DFT results

HgBe2SeTe2 in I-4m2 by WC -> conduction-band effective mass 0.12 m_e